First-principles data

crystal  case  functional  remark  result
β-Si3N4(0001) with surface densities of 6.0 nm⁻² for NH2 and 6.0 nm⁻² for NH  band of the rock of CH3 bonded to Si (the highest in wavenumber of 4 such; 2 modes per cell) at the reacting site after the step N-H* + SiMe3(NMe2) → N-SiMe2(NMe2)* + CH4, 1.5 nm² cell  PBEsol  such values missed their lab check in r2SCAN+rVV10; the product may have lower forms  harmonic wavenumber (intensity-weighted mean) 819 cm-1
Si(100)-2×1 saturated with one OH and one H per dimer (OH groups aligned on one side of the row)  band of the symmetric C-H stretch of CH2 bonded to C and N (the higher in wavenumber of 2 such; one mode per cell) at the reacting site after the step O-H* + Hf(NEtMe)4 → O-Hf(NEtMe)3* + HNEtMe, 1.2 nm² cell  rev-vdW-DF2  the product may have lower forms  harmonic wavenumber 2876 cm-1
GaN(0001) covered by 3/4 ML OH + 1/4 ML H2O at Ga atop sites  band of the O-H stretch of OH bonded to Ga (3 modes per cell), 1.0 nm² cell  rev-vdW-DF2  the slab has an unscreened polarization field  harmonic wavenumber (intensity-weighted mean) 3632 cm-1
amorphous SiO2 surface carrying 4.1 × 10¹⁴ OH/cm²  band of the bend of CH bonded to two C and Hf (mixed with the C-C stretch of CH bonded to two C and Hf; the 3rd highest in wavenumber of 5 such; 2 modes per cell) at the reacting site before the step O-H* + O-Hf(C5H5)(NMe2)2* → (O)2Hf(C5H5)(NMe2)* + HNMe2 (earlier: HfCp(NMe2)3 binds at O-H and loses NMe2 as HNMe2), 1.5 nm² cell  PBEsol  such values missed their lab check in r2SCAN+rVV10; one small patch, and a learned potential made the glass  harmonic wavenumber (intensity-weighted mean) 1005 cm-1
amorphous InGaZnO4 surface carrying 6.9 × 10¹⁴ OH/cm²  band of the bend of OH bonded to two Zn (the highest in wavenumber of 3 such; one mode per cell), 1.2 nm² cell  r2SCAN+rVV10  such values missed their lab check in r2SCAN+rVV10; one small patch, and a learned potential made the glass  harmonic wavenumber 770 cm-1; harmonic wavenumber with D in place of H 568 cm-1
aminated monoclinic HfO2(001), with 3.8 bridging NH2 and 3.8 bridging OH per nm²  band of the bend of OH bonded to two Hf (the higher in wavenumber of 2 such; 4 modes per cell), 1.1 nm² cell  PBEsol  such values missed their lab check in r2SCAN+rVV10  harmonic wavenumber (intensity-weighted mean) 1208 cm-1
Ge(100)-2×1 saturated with one OH and one H per dimer (OH groups aligned on one side of the row)  band of the Ge-H stretch of GeH bonded to three Ge (one mode per cell) at the reacting site after the step O-H* + Hf(NMe2)4 → O-Hf(NMe2)3* + HNMe2, 1.3 nm² cell  rev-vdW-DF2  the product may have lower forms  harmonic wavenumber 2005 cm-1
α-Al2O3(0001) (hydroxylated, bridging OH: 15.3 nm⁻²)  band of the bend of CH bonded to two C and Hf (the 7th highest in wavenumber of 8 such; one mode per cell) at the reacting site after the step O-H* + Hf(MeCp)2Me(OMe) → O-Hf(MeCp)2(OMe)* + CH4, 1.4 nm² cell  rev-vdW-DF2  such values missed their lab check in r2SCAN+rVV10; the product may have lower forms  harmonic wavenumber 806 cm-1